Q: What does LDA on r2SCAN+rVV10 geometries give for a shorted MFM stack of VN(110)/o-Hf0.5Zr0.5O2(001) (Pca21)/VN(110) (8 cation planes thick, ordered alloy, rock-salt VN strained to fit the film, single domain, polarization counted from cubic fluorite) (remark: the same calculation in r2SCAN+rVV10 missed its lab check; the electrode is strained by up to 6.4%; an electrode reconstructed; an interface reacted; includes any change in the interface's bonding)?
A: The ferroelectric modulation of the electron barrier height (polarisation away from minus towards the electrode) is 0.29 eV.

Task: estimate the r2SCAN+rVV10 result for (0001)-oriented wurtzite Al0.75Y0.25N between short-circuited nitrogen-terminated NbN(111) electrodes (8 cation layers thick, ordered alloy with minority cations in zigzag chains, rock-salt NbN strained to match the film, abrupt interfaces, single domain) (remark: this method missed its lab check; the electrode is strained by up to 7.4%; an electrode reconstructed; includes any change in the interface's bonding).
Answer: ferroelectric modulation of the electron barrier height (polarisation away from minus towards the electrode) 0.28 eV, electron barrier for polarization away from the electrode minus that for polarization toward it, with the difference scaled to a thick film 0.29 eV and effective screening length of the electrodes 0.011 Å

Q: What does PBEsol with a finer k-mesh on r2SCAN+rVV10 geometries give for a shorted capacitor of wurtzite GaN (0001) between CoAl(110) electrodes (8 cation planes thick, CsCl-type CoAl strained to fit the film, abrupt single-domain model) (remark: the same calculation in r2SCAN+rVV10 missed its lab check; sensitive to spin; includes any change in the interface's bonding)?
A: The ferroelectric modulation of the electron barrier height (polarisation away from minus towards the electrode) is -0.74 eV.

Q: What does RPBE on r2SCAN+rVV10 geometries give for a shorted capacitor of tetragonal (P4mm) KNbO3 (001) between Ni-ended NiAl(001) electrodes (17 cation planes thick, ending in KO, CsCl-type NiAl strained to fit the film, abrupt single-domain model) (remark: the same calculation in r2SCAN+rVV10 missed its lab check; a band edge is near the Fermi level in r2SCAN+rVV10, so carriers may spill into the film; includes any change in the interface's bonding)?
A: The ferroelectric modulation of the electron barrier height (polarisation away from minus towards the electrode) is 0.77 eV.

Q: What does LDA on r2SCAN+rVV10 geometries give for a shorted FeCAP made of (001)-oriented Pca21 Hf0.5Zr0.5O2 and (111)-oriented, titanium-terminated TiN electrodes (8 cation planes thick, ordered alloy, at -1% biaxial strain, rock-salt TiN strained to fit the film, abrupt single-domain model, polarization counted from cubic fluorite) (remark: the same calculation in r2SCAN+rVV10 missed its lab check; includes any change in the interface's bonding)?
A: The ferroelectric modulation of the electron barrier height (polarisation away from minus towards the electrode) is 0.08 eV.

Task: estimate the TASK on r2SCAN+rVV10 geometries result for (0001)-oriented wurtzite Al0.67Sc0.33N between short-circuited titanium-terminated TiN(111) electrodes (8 cation planes thick, ordered alloy with zigzag chains of the rarer cation, rock-salt TiN strained to fit the film, abrupt single-domain model, with 1/3 N removed for each outermost cation at its top interface, at the bottom electrode) (remark: the same calculation in r2SCAN+rVV10 missed its lab check; the electrode is strained by up to 5.6%; includes any change in the interface's bonding).
Answer: ferroelectric modulation of the electron barrier height (polarisation away from minus towards the electrode) -1.30 eV

Task: estimate the PBEsol with a finer k-mesh on r2SCAN+rVV10 geometries result for (0001)-oriented wurtzite AlN between short-circuited nitrogen-terminated VN(111) electrodes (8 cation layers, mismatch taken up by straining the rock-salt VN, abrupt interfaces, no domain walls) (remark: the same calculation in r2SCAN+rVV10 missed its lab check; the electrode is strained by up to 5.6%; an electrode reconstructed; includes any change in the interface's bonding).
Answer: ferroelectric modulation of the electron barrier height (polarisation away from minus towards the electrode) -0.47 eV

Q: What does r2SCAN+rVV10 give for a shorted capacitor of tetragonal (P4mm) BaTiO3 (001) between Pt(001) electrodes (21 cation planes thick, ending in TiO2, fcc Pt strained to fit the film, abrupt single-domain model) (remark: this method missed its lab check; carriers spilled into the film in r2SCAN+rVV10, so barriers and fields reflect a pinned band edge, not the interface; includes any change in the interface's bonding)?
A: The ferroelectric modulation of the electron barrier height (polarisation away from minus towards the electrode) is 0.61 eV, the electron barrier for polarization away from the electrode minus that for polarization toward it, with the difference scaled to a thick film is 0.76 eV and the effective screening length of the electrodes is 0.098 Å.

Q: What does RPBE on r2SCAN+rVV10 geometries give for a shorted capacitor of wurtzite GaN (0001) between Re(0001) electrodes (8 cation planes thick, hcp Re strained to fit the film, abrupt single-domain model) (remark: the same calculation in r2SCAN+rVV10 missed its lab check; a band edge may be pinned at the Fermi level; includes any change in the interface's bonding)?
A: The ferroelectric modulation of the electron barrier height (polarisation away from minus towards the electrode) is -0.89 eV.

Q: What does TASK on r2SCAN+rVV10 geometries give for a ferroelectric Pca2_1 HfO2(001) film sandwiched between Rh(111) electrodes under short-circuit conditions (single-domain film of 8 cation layers, sharp interfaces, fcc Rh electrodes strained to the film lattice, P relative to cubic fluorite) (remark: the same calculation in r2SCAN+rVV10 missed its lab check; the electrode is strained by up to 5.8%; includes any change in the interface's bonding)?
A: The ferroelectric modulation of the electron barrier height (polarisation away from minus towards the electrode) is -0.47 eV.

Task: estimate the PBEsol with a finer k-mesh on r2SCAN+rVV10 geometries result for a shorted capacitor of wurtzite Al0.67Sc0.33N (0001) on Pt(111) and under Al(111) (8 cation planes thick, ordered alloy with zigzag chains of the rarer cation, fcc Pt and fcc Al strained to fit the film, abrupt single-domain model, at the bottom electrode) (remark: the same calculation in r2SCAN+rVV10 missed its lab check; an electrode reconstructed; includes any change in the interface's bonding).
Answer: ferroelectric modulation of the electron barrier height (polarisation away from minus towards the electrode) -0.51 eV

Q: What does RPBE on r2SCAN+rVV10 geometries give for (0001)-oriented wurtzite Al0.67Sc0.33N between short-circuited ruthenium-terminated RuAl(001) electrodes (8 cation layers thick, ordered alloy with zigzag minority-cation chains, CsCl-type RuAl strained to match the film, abrupt interfaces, single domain) (remark: the same calculation in r2SCAN+rVV10 missed its lab check; the electrode is strained by up to 5.5%; includes any change in the interface's bonding)?
A: The ferroelectric modulation of the electron barrier height (polarisation away from minus towards the electrode) is 0.58 eV.

Task: estimate the PBEsol with a finer k-mesh on r2SCAN+rVV10 geometries result for a ferroelectric Pca2_1 ZrO2(001) film sandwiched between Mo(110) electrodes under short-circuit conditions (body-centred cubic Mo strained onto a film of 6 cation planes, atomically abrupt contacts, single-domain state, zero of polarisation at cubic fluorite) (remark: the same calculation in r2SCAN+rVV10 missed its lab check; the film is so thin that its interfaces distort its middle; includes any change in the interface's bonding).
Answer: ferroelectric modulation of the electron barrier height (polarisation away from minus towards the electrode) 0.09 eV

Task: estimate the LDA on r2SCAN+rVV10 geometries result for a shorted capacitor of wurtzite GaN (0001) between Ta-ended TaC(111) electrodes (8 cation planes thick, rock-salt TaC strained to fit the film, single domain) (remark: the same calculation in r2SCAN+rVV10 missed its lab check; an interface reacted; a band edge is near the Fermi level in r2SCAN+rVV10, so carriers may spill into the film; includes any change in the interface's bonding).
Answer: ferroelectric modulation of the electron barrier height (polarisation away from minus towards the electrode) 0.40 eV

Q: What does RPBE on r2SCAN+rVV10 geometries give for (0001)-oriented wurtzite Al0.75Sc0.25N between short-circuited nitrogen-terminated ZrN(111) electrodes (thickness: 8 cation planes, alloy ordering: zigzag chains of the minority cation, electrodes: B1 ZrN strained to the film, domain state: single) (remark: the same calculation in r2SCAN+rVV10 missed its lab check; an electrode reconstructed; an interface reacted; includes any change in the interface's bonding)?
A: The ferroelectric modulation of the electron barrier height (polarisation away from minus towards the electrode) is 0.52 eV.

Task: estimate the r2SCAN+rVV10 result for a slab of hexagonal wurtzite Al0.67Sc0.33N(0001) in contact on both sides with the W-terminated surface of short-circuited WN(0001) electrodes (8 cation layers thick, ordered alloy with zigzag minority-cation chains, NiAs-type WN strained to match the film, abrupt interfaces, single domain) (remark: this method missed its lab check; includes any change in the interface's bonding).
Answer: ferroelectric modulation of the electron barrier height (polarisation away from minus towards the electrode) -0.94 eV, electron barrier for polarization away from the electrode minus that for polarization toward it, with the difference scaled to a thick film -0.88 eV and effective screening length of the electrodes -0.036 Å